La4Pt3Te (10-13) (space group P6_3/mmc, hexagonal) was studied in r2SCAN+rVV10, where its surface energy equals 1.11 J/m².

Within r2SCAN+rVV10, Rb2CrO4 (space group Pnma, orthorhombic) is found to have a shear modulus of 17 GPa and a Young's modulus of 43 GPa.